First-principles data

Crystal; Space group; System; Method; Remark; Result
4H-CSi; -; point defect Na_C, 4H polytype, hexagonal (h) C site, charge +2, 1 unpaired electron, Na relaxed off the site, like an interstitial beside a vacancy, no free-carrier scattering, averaged over directions; r2SCAN + T-matrix and Boltzmann transport; "this method missed its lab check on dopants that give free carriers; the defect's scattering is probably a little low; leaves out scattering by the defect's spin or reorientation; may not be converged in the phonon mesh"; "critical defect concentration for a 10% drop in κ_L at 300 K 2.2e+18 cm⁻³; critical defect concentration for a 50% drop in κ_L at 300 K 3.8e+19 cm⁻³"
diamond cubic Si; -; point defect Ru_i, neutral, 2 unpaired electrons; r2SCAN + T-matrix and Boltzmann transport; "this method missed its lab check; leaves out scattering by the defect's spin or reorientation"; "critical defect concentration for a 10% drop in κ_L at 300 K 2.9e+18 cm⁻³; critical defect concentration for a 50% drop in κ_L at 300 K 6e+19 cm⁻³"
zinc-blende AlP; F-43m; Sn on P's site, charge +1, 2 unpaired electrons, no free-carrier scattering; r2SCAN + T-matrix and Boltzmann transport; "this method missed its lab check on dopants that give free carriers; the defect's scattering is probably a little low; leaves out scattering by the defect's spin or reorientation; rough, as its electronic state depends on the k-points"; "critical defect concentration for a 10% drop in κ_L at 300 K 1e+18 cm⁻³; critical defect concentration for a 50% drop in κ_L at 300 K 2.4e+19 cm⁻³"
α-Ga2O3; R-3c; interstitial Mg, charge +2, no free-carrier scattering, averaged over directions; PBEsol (partly with r2SCAN force constants) + T-matrix and Boltzmann transport; "the same calculation in r2SCAN missed its lab check on dopants that give free carriers; the defect's scattering is probably a little low"; "critical defect concentration for a 10% drop in κ_L at 300 K 4.3e+19 cm⁻³; critical defect concentration for a 50% drop in κ_L at 300 K 7.7e+20 cm⁻³"
sphalerite TeZn; -; point defect C_Te, charge -2, no free-carrier scattering; HSE06 (partly with r2SCAN force constants) + T-matrix and Boltzmann transport; "the same calculation in r2SCAN missed its lab check on dopants that give free carriers; the defect's scattering is probably a little low"; "critical defect concentration for a 10% drop in κ_L at 300 K 1.5e+19 cm⁻³; critical defect concentration for a 50% drop in κ_L at 300 K 2.2e+20 cm⁻³"
zinc-blende GaSb; F-43m; point defect Sn_Sb, charge -1, no free-carrier scattering; PBEsol (partly with r2SCAN force constants) + T-matrix and Boltzmann transport; "the same calculation in r2SCAN missed its lab check on dopants that give free carriers; the defect's scattering is probably a little low; the host's gap nearly or wholly closes in this functional"; critical defect concentration for a 10% drop in κ_L at 300 K 6.9e+19 cm⁻³